Computed values

When an O atom (neighbours Ga at 1.82 Å (which has 4 O), Ga at 1.82 Å (4 O); H at 1.94 Å; 1.94 Å from the defect) with the most spin in its sphere at interstitial H (charge 0; as H on metal; nearest metals Ga at 1.8 Å, Ga at 2.5 Å, Ga at 2.5 Å, Ga at 2.8 Å and Ga at 3.0 Å) in amorphous Ga2O3 is calculated with r2SCAN meta-GGA (remark: a learned potential made the glass; this form is never the stable one in HSE06), the ¹⁷O a_iso is -72.0 MHz, the smallest-magnitude principal value of the ¹⁷O hyperfine tensor is -13.0 MHz, the principal ¹⁷O hyperfine coupling constant of intermediate magnitude is -13.0 MHz and the ¹⁷O hyperfine principal value (largest in magnitude) is -192 MHz.

We ran LAK on r²SCAN geometries on an O atom (neighbours Zn at 1.93 Å (which has 3 O), Zn at 2.04 Å (4 O), Zn at 2.07 Å (4 O), Zn at 2.11 Å (4 O); 2.14 Å from the defect) at an O vacancy (charge +1; the missing O was bonded to 4 Zn; nearest metals Zn at 1.8 Å, Zn at 2.2 Å, Zn at 2.2 Å, Zn at 2.5 Å and Zn at 3.3 Å) in amorphous gallium zinc oxide with an atomic Ga:Zn ratio of 1:2 (remark: not checked against measurements; a learned potential made the glass; it may ionize in a larger cell; this form is never the stable one in HSE06) and found that its ¹⁷O a_iso is -91.0 MHz, its smallest-magnitude principal value of the ¹⁷O hyperfine tensor is -82.0 MHz, its principal ¹⁷O hyperfine coupling constant of intermediate magnitude is -82.0 MHz and its ¹⁷O hyperfine principal value (largest in magnitude) is -109 MHz.

We ran HSE06 on r²SCAN geometries on an O atom (neighbours In at 2.06 Å (which has 4 O), In at 2.09 Å (6 O), Zn at 2.14 Å (5 O); 3.47 Å from the defect) at an O vacancy holding one H (charge 0; as H on metal; the missing O was bonded to 1 In, 1 Ga and 1 Zn; nearest metals Zn at 1.7 Å, In at 2.1 Å, Ga at 2.5 Å, Zn at 3.2 Å and Zn at 3.5 Å) in amorphous InGaZnO4 (cooled at 270 K/ps) (remark: not checked against measurements; a learned potential made the glass; this form is never the stable one in HSE06) and found that its ¹⁷O a_iso is -66.0 MHz, its smallest-magnitude principal value of the ¹⁷O hyperfine tensor is -43.0 MHz, its principal ¹⁷O hyperfine coupling constant of intermediate magnitude is -44.0 MHz and its ¹⁷O hyperfine principal value (largest in magnitude) is -112 MHz.

When an O atom (neighbours Ga at 1.78 Å (which has 3 O), Zn at 1.96 Å (5 O), Zn at 2.03 Å (4 O); 3.0 Å from the defect) at an O vacancy (charge +1; the missing O was bonded to 1 In and 3 Ga; nearest metals Ga at 1.6 Å, Ga at 1.8 Å, Ga at 2.3 Å, In at 2.4 Å and Ga at 3.2 Å) in non-crystalline In–Ga–Zn oxide with [In]:[Ga]:[Zn] = 1:3:2 is calculated with HSE06 on r²SCAN geometries (remark: not checked against measurements; a learned potential made the glass; this form is never the stable one in HSE06), the ¹⁷O a_iso is -27.3 MHz, the smallest-magnitude principal value of the ¹⁷O hyperfine tensor is -8.8 MHz, the principal ¹⁷O hyperfine coupling constant of intermediate magnitude is -9.1 MHz and the ¹⁷O hyperfine principal value (largest in magnitude) is -63.9 MHz.

We ran LAK on r²SCAN geometries on an O atom (neighbours Zn at 2.06 Å (which has 5 O), In at 2.11 Å (4 O), In at 2.14 Å (5 O), Ga at 2.20 Å (5 O); 2.65 Å from the defect) at an O vacancy (charge +1; the missing O was bonded to 1 In, 1 Ga and 2 Zn; nearest metals Zn at 1.8 Å, In at 2.0 Å, Zn at 2.3 Å, Ga at 2.5 Å and Zn at 3.2 Å) in non-crystalline In–Ga–Zn oxide with [In]:[Ga]:[Zn] = 1:1:2 (remark: not checked against measurements; a learned potential made the glass; it may ionize in a larger cell; this form is never the stable one in HSE06) and found that its ¹⁷O a_iso is -81.0 MHz, its smallest-magnitude principal value of the ¹⁷O hyperfine tensor is -68.0 MHz, its principal ¹⁷O hyperfine coupling constant of intermediate magnitude is -69.0 MHz and its ¹⁷O hyperfine principal value (largest in magnitude) is -107 MHz.

When an O atom (neighbours Ga at 1.84 Å (which has 3 O), Ga at 1.85 Å (4 O), In at 2.23 Å (5 O); 2.95 Å from the defect) at an O vacancy (charge +1; the missing O was bonded to 1 In and 2 Ga; nearest metals Ga at 1.8 Å, Ga at 2.1 Å, In at 2.3 Å, In at 3.1 Å and In at 3.5 Å) in amorphous indium gallium oxide with an atomic In:Ga ratio of 2:1 is calculated with HSE06 on r²SCAN geometries (remark: not checked against measurements; a learned potential made the glass; it may ionize in a larger cell; this form is never the stable one in HSE06), the ¹⁷O a_iso is -48.8 MHz, the smallest-magnitude principal value of the ¹⁷O hyperfine tensor is -39.8 MHz, the principal ¹⁷O hyperfine coupling constant of intermediate magnitude is -40.0 MHz and the ¹⁷O hyperfine principal value (largest in magnitude) is -66.5 MHz.

We ran LAK on r²SCAN geometries on an O atom (neighbours Zn at 1.99 Å (which has 4 O), In at 2.13 Å (4 O), In at 2.26 Å (6 O), In at 2.38 Å (5 O); 2.69 Å from the defect) at interstitial H (charge 0; as H on metal; nearest metals In at 1.9 Å, Ga at 2.5 Å, In at 3.0 Å, Zn at 3.2 Å and In at 3.3 Å) in non-crystalline In–Ga–Zn oxide with [In]:[Ga]:[Zn] = 2:1:1 (remark: a learned potential made the glass; the structure isn't a minimum in HSE06; this form is never the stable one in HSE06) and found that its ¹⁷O a_iso is -26.1 MHz, its smallest-magnitude principal value of the ¹⁷O hyperfine tensor is -0.8 MHz, its principal ¹⁷O hyperfine coupling constant of intermediate magnitude is -0.9 MHz and its ¹⁷O hyperfine principal value (largest in magnitude) is -76.6 MHz.

We ran r2SCAN meta-GGA on an O atom (neighbours In at 2.10 Å (which has 5 O), Zn at 2.11 Å (4 O), In at 2.17 Å (6 O), In at 2.25 Å (5 O); 2.44 Å from the defect) at an O vacancy holding two H (charge +1; as two H on metals; the missing O was bonded to 2 In and 1 Zn; nearest metals Zn at 1.8 Å, In at 2.1 Å, In at 2.2 Å, In at 3.2 Å and In at 3.4 Å) in amorphous indium zinc oxide with an atomic In:Zn ratio of 1:1 (remark: a learned potential made the glass; the structure isn't a minimum in HSE06; this form is never the stable one in HSE06) and found that its ¹⁷O a_iso is -15.0 MHz, its smallest-magnitude principal value of the ¹⁷O hyperfine tensor is -2.6 MHz, its principal ¹⁷O hyperfine coupling constant of intermediate magnitude is -2.7 MHz and its ¹⁷O hyperfine principal value (largest in magnitude) is -39.7 MHz.

When an O atom (neighbours Zn at 1.99 Å (which has 4 O), Zn at 2.00 Å (3 O), Zn at 2.01 Å (4 O), Zn at 2.15 Å (4 O); 2.68 Å from the defect) at an O vacancy (charge +1; the missing O was bonded to 4 Zn; nearest metals Zn at 1.8 Å, Zn at 2.1 Å, Zn at 2.3 Å, Zn at 2.6 Å and Zn at 3.6 Å) in amorphous indium zinc oxide with an atomic In:Zn ratio of 1:5 is calculated with HSE06 on r²SCAN geometries (remark: not checked against measurements; a learned potential made the glass; it may ionize in a larger cell; this form is never the stable one in HSE06), the ¹⁷O a_iso is -48.9 MHz, the smallest-magnitude principal value of the ¹⁷O hyperfine tensor is -41.9 MHz, the principal ¹⁷O hyperfine coupling constant of intermediate magnitude is -42.1 MHz and the ¹⁷O hyperfine principal value (largest in magnitude) is -62.8 MHz.

When an O atom (neighbours Ga at 1.84 Å (which has 4 O), Ga at 1.86 Å (3 O), Zn at 1.95 Å (4 O); 3.28 Å from the defect) at an O vacancy (charge +1; the missing O was bonded to 2 Ga and 1 Zn; nearest metals Ga at 1.9 Å, Zn at 2.0 Å, Ga at 2.2 Å, Ga at 3.2 Å and Ga at 3.5 Å) in amorphous gallium zinc oxide with an atomic Ga:Zn ratio of 2:1 is calculated with LAK on r²SCAN geometries (remark: not checked against measurements; a learned potential made the glass; this form is never the stable one in HSE06), the ¹⁷O a_iso is -47.7 MHz, the smallest-magnitude principal value of the ¹⁷O hyperfine tensor is -38.9 MHz, the principal ¹⁷O hyperfine coupling constant of intermediate magnitude is -38.9 MHz and the ¹⁷O hyperfine principal value (largest in magnitude) is -65.4 MHz.

We ran HSE06 on r²SCAN geometries on an O atom (neighbours Ga at 1.93 Å (which has 4 O), Ga at 1.94 Å (4 O), Ga at 2.13 Å (4 O), Ga at 2.16 Å (4 O); 1.75 Å from the defect) at an O vacancy (charge +1; the missing O was bonded to 2 Ga and 2 Zn; nearest metals Ga at 2.0 Å, Ga at 2.1 Å, Zn at 2.5 Å, Zn at 2.7 Å and Ga at 3.1 Å) in amorphous Ga-Zn oxide (Ga:Zn = 5:1) (remark: not checked against measurements; a learned potential made the glass; this form is never the stable one in HSE06) and found that its ¹⁷O a_iso is -249 MHz, its smallest-magnitude principal value of the ¹⁷O hyperfine tensor is -239 MHz, its principal ¹⁷O hyperfine coupling constant of intermediate magnitude is -239 MHz and its ¹⁷O hyperfine principal value (largest in magnitude) is -268 MHz.

We ran LAK on r²SCAN geometries on an O atom (neighbours Zn at 1.97 Å (which has 4 O), Zn at 1.98 Å (4 O), Zn at 2.02 Å (4 O), Zn at 2.05 Å (4 O); 2.67 Å from the defect) at interstitial H (charge 0; as H on metal; nearest metals Zn at 1.7 Å, Zn at 1.8 Å, Zn at 3.0 Å, Zn at 3.2 Å and Zn at 3.3 Å) in amorphous Ga-Zn oxide (Ga:Zn = 1:5) (remark: a learned potential made the glass; this form is never the stable one in HSE06) and found that its ¹⁷O a_iso is -21.1 MHz, its smallest-magnitude principal value of the ¹⁷O hyperfine tensor is -8.2 MHz, its principal ¹⁷O hyperfine coupling constant of intermediate magnitude is -8.3 MHz and its ¹⁷O hyperfine principal value (largest in magnitude) is -46.9 MHz.

We ran r2SCAN meta-GGA on an O atom (neighbours Zn at 2.03 Å (which has 4 O), In at 2.10 Å (5 O), In at 2.13 Å (6 O), Zn at 2.19 Å (5 O); H at 2.18 Å; 2.18 Å from the defect) at interstitial H (charge 0; as H on metal; nearest metals Zn at 1.9 Å, Zn at 2.8 Å, Zn at 3.0 Å, In at 3.0 Å and In at 3.1 Å) in amorphous indium zinc oxide with an atomic In:Zn ratio of 5:1 (remark: a learned potential made the glass; this form is never the stable one in HSE06) and found that its ¹⁷O a_iso is -80.0 MHz, its smallest-magnitude principal value of the ¹⁷O hyperfine tensor is -58.0 MHz, its principal ¹⁷O hyperfine coupling constant of intermediate magnitude is -58.0 MHz and its ¹⁷O hyperfine principal value (largest in magnitude) is -124 MHz.

We ran LAK on r²SCAN geometries on an O atom (neighbours Zn at 1.91 Å (which has 4 O), Zn at 1.97 Å (4 O), Zn at 2.01 Å (5 O), In at 2.30 Å (6 O); 2.37 Å from the defect) with the most spin in its sphere at interstitial H (charge 0; as H on metal; nearest metals Zn at 1.6 Å, Zn at 1.8 Å, Zn at 2.4 Å, Zn at 3.2 Å and Zn at 3.3 Å) in non-crystalline In–Ga–Zn oxide with [In]:[Ga]:[Zn] = 5:1:6 (remark: a learned potential made the glass; the structure isn't a minimum in HSE06; this form is never the stable one in HSE06) and found that its ¹⁷O a_iso is -45.0 MHz, its smallest-magnitude principal value of the ¹⁷O hyperfine tensor is -7.0 MHz, its principal ¹⁷O hyperfine coupling constant of intermediate magnitude is -7.0 MHz and its ¹⁷O hyperfine principal value (largest in magnitude) is -120 MHz.

When an O atom (neighbours Ga at 1.86 Å (which has 4 O), Zn at 1.95 Å (4 O), Zn at 2.06 Å (4 O), Zn at 2.25 Å (5 O); 2.39 Å from the defect) at interstitial H (charge 0; as H on metal; nearest metals Zn at 1.8 Å, Ga at 2.8 Å, Zn at 2.9 Å, Zn at 3.0 Å and Zn at 3.2 Å) in amorphous In-Ga-Zn oxide (In:Ga:Zn = 1:3:6) is calculated with HSE06 on r²SCAN geometries (remark: a learned potential made the glass; the structure isn't a minimum in HSE06; this form is never the stable one in HSE06), the ¹⁷O a_iso is -17.3 MHz, the smallest-magnitude principal value of the ¹⁷O hyperfine tensor is -7.7 MHz, the principal ¹⁷O hyperfine coupling constant of intermediate magnitude is -7.7 MHz and the ¹⁷O hyperfine principal value (largest in magnitude) is -36.5 MHz.

We ran HSE06 on r²SCAN geometries on an O atom (neighbours Ga at 1.91 Å (which has 4 O), Ga at 1.92 Å (4 O), In at 2.12 Å (5 O); 1.93 Å from the defect) at an O vacancy (charge +1; the missing O was bonded to 1 In and 2 Ga; nearest metals Ga at 1.6 Å, Ga at 1.7 Å, In at 2.6 Å, Ga at 3.3 Å and In at 3.7 Å) in amorphous In-Ga oxide (In:Ga = 1:5) (remark: not checked against measurements; a learned potential made the glass; this form is never the stable one in HSE06) and found that its ¹⁷O a_iso is -81.5 MHz, its smallest-magnitude principal value of the ¹⁷O hyperfine tensor is -72.4 MHz, its principal ¹⁷O hyperfine coupling constant of intermediate magnitude is -72.6 MHz and its ¹⁷O hyperfine principal value (largest in magnitude) is -99.4 MHz.

We ran LAK on r²SCAN geometries on an O atom (neighbours Ga at 1.90 Å (which has 3 O), Zn at 1.99 Å (4 O), Zn at 2.04 Å (4 O), Zn at 2.13 Å (4 O); 3.44 Å from the defect) at an O vacancy (charge +1; the missing O was bonded to 1 Ga and 3 Zn; nearest metals Ga at 1.9 Å, Zn at 2.5 Å, Zn at 2.6 Å, Zn at 2.7 Å and Ga at 3.6 Å) in amorphous gallium zinc oxide with an atomic Ga:Zn ratio of 1:1 (remark: not checked against measurements; a learned potential made the glass; this form is never the stable one in HSE06) and found that its ¹⁷O a_iso is -78.0 MHz, its smallest-magnitude principal value of the ¹⁷O hyperfine tensor is -66.0 MHz, its principal ¹⁷O hyperfine coupling constant of intermediate magnitude is -66.0 MHz and its ¹⁷O hyperfine principal value (largest in magnitude) is -103 MHz.

We ran r2SCAN meta-GGA on an O atom (neighbours Ga at 1.85 Å (which has 4 O), In at 2.12 Å (6 O), In at 2.13 Å (3 O); 3.08 Å from the defect) at an O vacancy (charge +1; the missing O was bonded to 1 In and 2 Ga; nearest metals In at 1.7 Å, Ga at 2.0 Å, Ga at 2.0 Å, Ga at 3.6 Å and Ga at 3.8 Å) in amorphous In-Ga-Zn oxide (In:Ga:Zn = 1:2:1) (remark: not checked against measurements; a learned potential made the glass; this form is never the stable one in HSE06) and found that its ¹⁷O a_iso is -32.5 MHz, its smallest-magnitude principal value of the ¹⁷O hyperfine tensor is -22.1 MHz, its principal ¹⁷O hyperfine coupling constant of intermediate magnitude is -22.3 MHz and its ¹⁷O hyperfine principal value (largest in magnitude) is -53.2 MHz.

When an O atom (neighbours Zn at 1.93 Å (which has 3 O), Zn at 2.02 Å (4 O), In at 2.17 Å (6 O), In at 2.31 Å (6 O); 2.81 Å from the defect) at an O vacancy (charge +1; the missing O was bonded to 4 Zn; nearest metals Zn at 1.9 Å, Zn at 1.9 Å, Zn at 2.0 Å, Zn at 2.4 Å and Zn at 3.4 Å) in amorphous indium zinc oxide with an atomic In:Zn ratio of 1:2 is calculated with r2SCAN meta-GGA (remark: not checked against measurements; a learned potential made the glass; it may ionize in a larger cell; this form is never the stable one in HSE06), the ¹⁷O a_iso is -42.3 MHz, the smallest-magnitude principal value of the ¹⁷O hyperfine tensor is -35.3 MHz, the principal ¹⁷O hyperfine coupling constant of intermediate magnitude is -35.5 MHz and the ¹⁷O hyperfine principal value (largest in magnitude) is -56.0 MHz.

We ran LAK on r²SCAN geometries on an O atom (neighbours Ga at 1.80 Å (which has 4 O), Ga at 1.98 Å (5 O), In at 2.16 Å (4 O); 3.56 Å from the defect) at an O vacancy (charge +1; the missing O was bonded to 1 In, 1 Ga and 1 Zn; nearest metals Ga at 1.7 Å, Zn at 2.0 Å, In at 2.1 Å, In at 3.2 Å and Zn at 3.5 Å) in non-crystalline In–Ga–Zn oxide with [In]:[Ga]:[Zn] = 2:3:1 (remark: not checked against measurements; a learned potential made the glass; this form is never the stable one in HSE06) and found that its ¹⁷O a_iso is -31.8 MHz, its smallest-magnitude principal value of the ¹⁷O hyperfine tensor is -23.0 MHz, its principal ¹⁷O hyperfine coupling constant of intermediate magnitude is -23.1 MHz and its ¹⁷O hyperfine principal value (largest in magnitude) is -49.3 MHz.